Calculated properties

Calculations on Sr2CaPbBr8 (P2/m) with r2SCAN shifted to the HSE06 gap + SOC yield a n (λ = 589 nm, E at 43° to a) of 1.89, a refractive index n for 589 nm light polarised at 43° to the c axis of 1.92 and a refractive index n along [010] at λ = 589 nm of 1.96.

Calculations on NaI·H2O (Pmma) with r2SCAN+rVV10 shifted to the HSE06 gap yield a refractive index for 589 nm light polarised parallel to the a-axis of 1.71, a refractive index n along [010] at λ = 589 nm of 1.77 and a refractive index along the c axis at 589 nm of 1.77.

Calculations on LaBi2O4I (P4/mmm) with r2SCAN shifted to the HSE06 gap + SOC yield a n⊥c (λ = 589 nm) of 2.91 and a refractive index along the c axis at 589 nm of 2.57.

Calculations on LaMg3As3 (Pnma) with r2SCAN shifted to the HSE06 gap yield a refractive index for 589 nm light polarised parallel to the a-axis of 4.17, a refractive index n along [010] at λ = 589 nm of 3.90 and a refractive index along the c axis at 589 nm of 3.95.

Calculations on Na4Y3BiO8 (R-3m) with r2SCAN shifted to the HSE06 gap yield a n⊥c (λ = 589 nm) of 2.03 and a refractive index along the c axis at 589 nm of 1.91.

Calculations on C7H6BNO2 (P2_1/c) with r2SCAN+rVV10 shifted to the HSE06 gap yield a n (λ = 589 nm, E at 24° to a) of 1.53, a refractive index n along [010] at λ = 589 nm of 1.88 and a refractive index n for 589 nm light polarised at 25° to the c axis of 2.09.

With r2SCAN+rVV10 shifted to the HSE06 gap, we obtain for Cs2RbLaCl6 (C2/m) a n (λ = 589 nm, E at 20° to a) of 1.62, a refractive index n along [010] at λ = 589 nm of 1.62 and a refractive index n for 589 nm light polarised at 12° to the c axis of 1.63.

Calculations on RaSrPdF6 (Aea2) with r2SCAN shifted to the HSE06 gap yield a refractive index for 589 nm light polarised parallel to the a-axis of 1.56, a refractive index n along [010] at λ = 589 nm of 1.56 and a refractive index along the c axis at 589 nm of 1.59.

Calculations on GdTbCu2O4 (P-3m1) with r2SCAN shifted to the HSE06 gap yield a n⊥c (λ = 589 nm) of 2.22 and a refractive index along the c axis at 589 nm of 2.05.

Calculations on Cu2MgSnTe4 (Pmn2_1) with r2SCAN+rVV10 shifted to the HSE06 gap yield a refractive index for 589 nm light polarised parallel to the a-axis of 3.30, a refractive index n along [010] at λ = 589 nm of 3.40 and a refractive index along the c axis at 589 nm of 3.53.

Calculations on AgXeF9 (I4/m) with r2SCAN+rVV10 shifted to the HSE06 gap yield a n⊥c (λ = 589 nm) of 1.79 and a refractive index along the c axis at 589 nm of 1.82.

Calculations on Bi2InS4I (C2/m) with r2SCAN+rVV10 shifted to the HSE06 gap yield a refractive index n for 589 nm light polarised at 19° to the c axis of 3.24, a n (λ = 589 nm, E at 44° to a) of 3.51 and a refractive index n along [010] at λ = 589 nm of 3.54.

Calculations on C9H4CoN2O4 (P2_1/c) with r2SCAN+rVV10 shifted to the HSE06 gap yield a refractive index n for 589 nm light polarised at 15° to the c axis of 1.69, a refractive index n along [010] at λ = 589 nm of 1.82 and a n (λ = 589 nm, E at 48° to a) of 2.02.

With r2SCAN+U+rVV10 shifted to the HSE06 gap, we obtain for C3H8CoN2O6 (P2_12_12_1) a refractive index for 589 nm light polarised parallel to the a-axis of 1.56, a refractive index n along [010] at λ = 589 nm of 1.59 and a refractive index along the c axis at 589 nm of 1.59.

With r2SCAN shifted to the HSE06 gap, we obtain for CsKC4N6 (C2/c) a refractive index n along [010] at λ = 589 nm of 1.56, a refractive index n for 589 nm light polarised at 10° to the c axis of 1.61 and a refractive index n for 589 nm light polarised nearly normal to the b–c plane of 1.84.

With r2SCAN+rVV10 shifted to the HSE06 gap, we obtain for FrH2Cl3 (C2/c) a refractive index at 589 nm nearly normal to the ab plane of 1.61, a refractive index n along [010] at λ = 589 nm of 1.72 and a n (λ = 589 nm, E at 5° to a) of 1.76.